First-principles data

| formula | symmetry | system | method | remark | result |
|---|---|---|---|---|---|
| amorphous In-Zn oxide (In:Zn = 1:5) | - | Zn atom (neighbours O at 1.93, 1.93, 2.03 and 2.04 Å; nearest metal Zn at 2.82 Å; 4.08 Å from the defect) at an O vacancy holding two H (charge +1; as two H on metals; the missing O was bonded to 4 Zn; nearest metals Zn at 1.8 Å, Zn at 1.9 Å, Zn at 2.3 Å, Zn at 2.4 Å and Zn at 3.1 Å) | DFT-r2SCAN | a learned potential made the glass; the structure isn't a minimum in HSE06; this form is never the stable one in HSE06 | atomic s spin population ρs in the PAW sphere -0.002 electrons; p-electron spin moment of the atom within its PAW sphere 0.003 electrons; spin-up minus spin-down d occupation in the atom's PAW sphere 0.014 electrons |
| Si(100)-(2×1), with one F on each dimer atom | - | surface Si atom (bonded to 3 Si, and to Cl of the adsorbate; 1.5 Å below the adsorbate-free surface's top heavy atom) beside reacted HfCl4 (split into Cl3FHf (with F from the slab, on F) and Cl (on Si)), coverage 0.85 per nm² | r²SCAN on r²SCAN+rVV10 geometries | other products may be lower | Bader charge on Si in the ground state 0.72 e; atoms-in-molecules (AIM) charge on Si with the core vacancy present and its charge counted -0.50 e |
| a-SiO2/a-InGaZnO4 interface with a nearby oxygen vacancy | - | z = 6.4 Å into a-InGaZnO4 (z = 0 at interface 1), bonding neighbors: 1 Ga, 1 In, 1 Zn | HISS | one site in one model; a nearby site is lower; a lower state of another sort isn't counted; a lower structure may be missing; the same calculation in HSE06 missed its lab check | Hubbard U of the defect level, U_eff, with q = +1 as the middle charge state -1.05 eV |
| In2O3 in the amorphous state | - | O atom (bonded to 4 In; 3.30 Å from the defect) at interstitial H (charge -1; as H on metal; nearest metals In at 1.9 Å, In at 1.9 Å, In at 2.6 Å, In at 2.6 Å and In at 3.8 Å) | HSE06 on r²SCAN geometries | such values missed their lab check; a learned potential made the glass; usually not the lowest form at this charge | NQCC C_Q for ¹⁷O 1.32 MHz |
| layered hexagonal (held flat) AlN with La on 16.7% of the cation sites | - | clamped to the wurtzite phase's (0001) plane at -2% biaxial strain, one quasi-random Al40La8N48 cell | r²SCAN+rVV10 | - | effective CN of Al 3.5; average length of bonds to Al 1.850 Å; effective CN of La 3.8; average length of bonds to La 2.331 Å; effective CN of N 3.0; average length of bonds to N 1.854 Å |
| amorphous Ga-Zn-O with Ga:Zn = 2:1 | - | metal atom (of those within 4 Å) whose 1s level changes most at an O vacancy (charge +2) | HSE06 ΔSCF on r²SCAN geometries | not checked against measurements; a learned potential made the glass; without the cell's charged background, about 0.2 eV higher per unit of positive charge; some sites include a lasting rearrangement of the glass | Zn 2p BE shift vs. the defect-free film's Zn mean (average of 4 Zn sites) 0.23 eV; minimum Zn 2p core-level binding-energy shift over 4 Zn sites (relative to the Zn mean in the defect-free film) -0.46 eV; Zn 2p core-level shift (CLS) from the mean Zn 2p BE of the defect-free film, maximum across the 4 sites that are Zn 0.65 eV |
| zinc blende Al0.67Sc0.33N with In on 4.17% of the cation sites | - | stress-free, one quasi-random Al30Sc16In2N48 cell | DFT-PBEsol | the same calculation in HSE06 missed its lab check | theoretical band-gap energy (counting any defect levels) 2.8 eV |
| the gas-phase reaction HfI4 + HOSiH2OSiH2OH → Hf(OSiH2OSiH2OH)I3 + HI | - | second reactant: a molecular model of a pair of neighbouring silanols; surface modeled: silica | ωB97X-D3(BJ) | another of the model's groups binds in the highest saddle, which may lie too low | activation entropy ΔS‡ at 298 K and 1 bar for the singlet pathway from isolated reactants -204.7 J/(mol K); change in zero-point energy on going from the free reactants to the singlet transition state -9.4 kJ/mol |
| an N dangling bond (backed by two Si) near the interface of nitrided SiO2 on Si(110) | - | 0.3 Å into the amorphous SiO2 from interface 2, total charge +1, reaction: N-H + H in a bond of the channel → bare N + H2 | HISS | one path at one site in one model; the atom ends bonded to another, not bare; not checked against measurements | ΔE_rxn 0.67 eV |
| gas-phase dissociation PtHMe3 → PtMe3 + H | - | - | CCSD(T)//ωB97X-D3(BJ) | not checked against measurements | D_0 2.40 eV |
| La impurity replacing Hf at the 180° DW on (010) in the polar o-phase (Pca2_1) of Hf0.5Zr0.5O2 | - | with the tetragonal pattern kept and the polar layers in register, cations ordered in planes that alternate along c, at -2% biaxial strain across the polar axis, charge -1, defect at (0, 0, 0) of the non-polar parent's cell, one defect per 53 Å² of wall | LDA on r²SCAN+rVV10 geometries | not checked against measurements; the periodic cell distorts the wall's potential step; uncorrected for its images' field, which can attract the wall | absolute domain-to-domain energy difference of the defect 0.033 eV |
| polar α-In2Se3-type monolayer In2S3 covered with a monolayer of ZrSe2 | - | 1×1/1×1 stacking, polar layer strained to match, polarization pointing toward ZrSe2 on its tetrahedral side | HSE06 on r²SCAN+rVV10 geometries | not checked against measurements | theoretical band-gap energy 0.9 eV |
| CoSi2(111) (bare, Si-Co-Si termination) | - | F atom (bonded to C; F-C 1.34 Å; one of 2 alike) of intact adsorbed hexafluorobutadiene, adsorbate coverage of 0.91 per nm² | RPBE ΔSCF on r²SCAN+rVV10 geometries | its lab check passed, but had no case like this; at best metastable, as a reacted form is lower | F 1s core-electron binding energy (CEBE) from EF on a scale anchored to one measured line 686.42 eV |
| gallium antimonide | F-43m | Sn substituting for Ga at the (111) coherent twin boundary, twinned by rotation, not reflection, net charge +1 | HSE06 on r²SCAN geometries | not checked against measurements | dopant segregation energy at the site closest to the fault plane, taken from the side of the polar fault with the lower dopant energy, negative values meaning segregation is favored -0.025 eV |
| nonpolar o-phase (Pbcn) HfO2 (110) film with 3 layers of metal ions and vacuum on both sides | - | Miller indices referred to a 4.9 × 5.7 × 5.2 Å cell, clean surface | HSE06 on r²SCAN+rVV10 geometries | this method missed its lab check; the k-mesh can miss a band edge | IE from the bulk valence band edge (two-face mean) 7.79 eV |
| the reaction MoOCl3* → MoOCl2* + Cl* on Mo(321) | - | - | harmonic transition-state theory on RPBE//rev-vdW-DF2 | it probably has a faster way to split; no saddle, as the path falls straight to the products | log10 of the forward rate constant in s⁻¹ at 200 °C 12.0; log10 of the forward rate constant in s⁻¹ at 300 °C 12.1; log10 of the forward rate constant in s⁻¹ at 400 °C 12.2; log10(k_rev/s⁻¹) at 300 °C, per site at unit coverages 4.0; log10 of the reactive sticking coefficient at 300 °C 0.0 |